Computed values

[r2SCAN+U] CoZrAs2O6 [I-42d]: total magnetic moment per atom = 0.00 μ_B/atom
[DFT-r2SCAN] TiNbGa [No. 194]: total magnetic moment per atom = 0.00 μ_B/atom
[r2SCAN+U] Fe₈Si₃O₁₆ [No. 8]: total magnetic moment per atom = 0.00 μ_B/atom
[DFT-r2SCAN] Cr₂V₃Se₆ [No. 12]: total magnetic moment per atom = 0.00 μ_B/atom